Calculated properties

| formula | symmetry | case | functional | calculated band-gap energy [eV] | observed |
|---|---|---|---|---|---|
| (001)-oriented orthorhombic CrPdAs surface | Pnma | 15.1 Å thick | HSE06 | 0.00 | - |
| monoclinic Y₂PdAuAl₄ | Pm | - | PBEsol | 0.00 | - |
| monoclinic ordered Pb₂SnSTe₁.₅Se₀.₅ | Cm | - | HSE06 | 0.81 | - |
| NbSn2 | I4/mmm | (100) surface, 3.6 Å film | r2SCAN+SOC | 0.00 | bulk NbSn2 (Fddd): band gap 0 eV (a metal, no gap) |